| Formula | Case | Method | Shortest bond from adsorbate F to surface Cu [Å] |
|---|---|---|---|
| atomic F adsorbed on Cu(100), with half a layer of Cl in fourfold hollows (c(2×2)) | adsorbate loading of 0.99 per nm² | RPBE | 2.17 |